First-principles data

Crystal	Space group	System	Functional	Remark	Result
gaseous Ni(C2H4)	-	name: (ethylene)nickel	B2GP-PLYP-D3(BJ)//ωB97X-D3(BJ)	not checked against measurements; more diffuse functions might bind the anion more	electron affinity (adiabatic) -0.01 eV; negative-ion vertical detachment energy -0.02 eV
C15 ScAl2	Fd-3m, cubic	monocrystalline with (001) top facet, current flow along [110], zero surface specularity	r2SCAN + a Boltzmann size-effect model	not checked against measurements; its bulk resistivity comes from a calculation that missed its lab check	electrical resistivity as a 5 nm thin film at 295 K 27.3 μΩ-cm; electrical resistivity as a 10 nm thin film at 295 K 22.0 μΩ-cm; electrical resistivity as a 20 nm thin film at 295 K 18.9 μΩ-cm
amorphous In-Ga-Zn oxide (In:Ga:Zn = 10:1:1)	-	O atom (bonded to 3 In and 1 Zn; 2.74 Å from the defect) at interstitial H (charge +1; as a hydroxyl; nearest metals In at 2.6 Å, In at 2.6 Å, Ga at 2.7 Å, In at 3.1 Å and Zn at 3.2 Å)	LAK on r2SCAN geometries	such values missed their lab check; a learned potential made the glass	NQCC C_Q for ¹⁷O -2.03 MHz
hydrogen-terminated Ge(110) surface	-	reaction H* + H* → H2(g) (recombinative desorption) at two bonded surface atoms (Ge-H and Ge-H), slab model with a 1.36 nm² lateral cell	transition-state theory on rev-vdW-DF2//r2SCAN+rVV10	r2SCAN+rVV10 missed its lab check on barriers	log k (base 10, s⁻¹), 300 °C -4.3; log k (base 10, s⁻¹), 400 °C -1.6; log k (base 10, s⁻¹), 500 °C 0.4
a-Ta2O5 (4.7 OH/nm²)	-	reaction O-H* + Ru(tmm)(CO)3 → O-Ru(CO)3(tmm·H)* (Ru(tmm)(CO)3 = tricarbonyl(trimethylenemethane)ruthenium) at a full inhibitor layer of acetylacetone (enol) (bound by Hacac + OH* → C5H7O2* + H2O; 3.1 per nm²), in-plane cell area 1.27 nm², pressure of the gas 10 Pa	transition-state theory on HSE06-D3(BJ)//r2SCAN+rVV10	not checked against measurements; one patch of a glass that a learned potential made; the slab has a lower form; with estimated vibrations	Arrhenius activation energy at 250 °C, relative to the adsorbed state 1.85 eV; log10 of the surface reaction rate constant relative to the adsorbed state, k in s⁻¹, T = 250 °C -4.8; log10 of the backward rate constant (s⁻¹) at 250 °C 3.8; log10 of the gross forward rate per site in s⁻¹ at 250 °C, not corrected for the reverse reaction -12.2
Ge–H oxidation in Ge(SiH3)F2–H (SiGe cluster model) by H2O2(aq)	-	3 additional explicit water molecules, 1 M etchant, stepwise oxidation	ωB97M-V/C-PCM//B3LYP-D4	this method missed its lab check; probably too high, as this functional overestimates saddles with a long O-O bond	G(TS2) − G(separated reactants) at 25 °C (TS2: H–O formation, Ge–H and O–O cleavage) 131.9 kJ/mol
decomposition of surface-bound CH2CHC(O)CHCHCCH to surface-bound CHCHC(O)CHCHCCH and hydrogen adatom on Mo(110)	-	-	harmonic transition-state theory on r2SCAN+rVV10//rev-vdW-DF2	the same calculation in rev-vdW-DF2 missed its lab check on barriers	log10 of the forward rate constant in s⁻¹ at 200 °C 7.4; log10 of the forward rate constant in s⁻¹ at 300 °C 8.3; log10 of the forward rate constant in s⁻¹ at 400 °C 9.0; base-10 logarithm of the per-site reverse rate constant in s⁻¹ at 300 °C and unit coverages 1.9; log10 of the reactive uptake coefficient per gas-surface collision at T = 300 °C 0.0
gallium zinc oxide (amorphous, 1 Ga per 1 Zn)	-	O atom (bonded to 2 Ga and 1 Zn; 2.93 Å from the defect) at interstitial H (charge -1; as H on metal; nearest metals Ga at 1.6 Å, Zn at 2.4 Å, Ga at 3.0 Å, Ga at 3.2 Å and Zn at 3.3 Å)	DFT-r2SCAN	not checked against measurements; a learned potential made the glass; usually not the lowest form at this charge; without the cell's charged background, about 0.2 eV higher per unit of positive charge; with the core hole its sign may differ	initial-state O 1s binding energy relative to the average for oxygen in the defect-free film -0.47 eV; defect-induced initial-state shift in the O 1s binding energy of the same atom 0.01 eV